When MnNi15Al4 (P4/mmm) is calculated with r²SCAN, the formation energy is -0.38 eV/atom.
When KPbSbBr6 (P-31c) is calculated with HSE06, the calculated least direct gap is 3.44 eV, the calculated band gap with spin-orbit coupling is 3.09 eV and the calculated least direct gap with spin-orbit coupling is 3.09 eV.
When ordered ZnIn0.5Al0.5 (R-3m) is calculated with r²SCAN, the plasma frequency is 9.13 eV, the rms Fermi velocity is 14.1 ×10⁵ m/s, the resistivity times mean free path is 8.84 ×10⁻¹⁶ Ω m², the lowest plasma frequency is 6.73 eV, the highest plasma frequency is 10.12 eV and the resistivity times mean free path along best axis is 7.29 ×10⁻¹⁶ Ω m².
We ran r²SCAN+rVV10 on Fr4NaCl5 (R-3m) and found that its mean Bader basin volume (Fr) is 43.8 Å³, its mean Bader basin volume (Na) is 11.1 Å³ and its mean Bader basin volume (Cl) is 38.7 Å³.
When FeAgGa (P4/nmm) is calculated with r²SCAN, the resistivity times mean free path along worst axis is 15.9 ×10⁻¹⁶ Ω m² and the spin polarisation of current is 55 %.
When Y10Ga3As3 (P-62m) is calculated with r²SCAN, the nearest neighbours (Y–As) is 2.91 Å and the nearest neighbours (Y–Ga) is 2.93 Å.
We ran r²SCAN on La2Pt4ZnAs3 (P-4m2) and found that its mean Bader charge (La) is 1.66 e, its mean Bader charge (Pt) is -0.85 e, its mean Bader charge (Zn) is 0.40 e and its mean Bader charge (As) is -0.11 e.
When Ca2NiZn2 (C2/m) is calculated with r²SCAN, the nearest neighbours (Ni–Zn) is 2.43 Å, the nearest neighbours (Ca–Zn) is 2.98 Å and the nearest neighbours (Ca–Ni) is 3.02 Å.